Within PBEsol ΔSCF on r2SCAN+rVV10 geometries, a surface Ir atom (bonded to H and 12 Ir; 3.5 Å below the adsorbate-free surface's top heavy atom) beside reacted Ta(NMe2)5 (split into C10H28N5Ta (on Ir and O) and 2 × H (on Ir)) on Ir(111), with a quarter layer of O in fcc hollows (2×2) (coverage 0.98 per nm²) (remark: its lab check passed, but had no case like this; other products may be lower) is found to have a core-level Ir 4f7/2 binding energy (from the Fermi level, calibrated to one measured line) of 60.78 eV and a core-level Ir 4f7/2 binding-energy shift (relative to the substrate's own line) of -0.03 eV.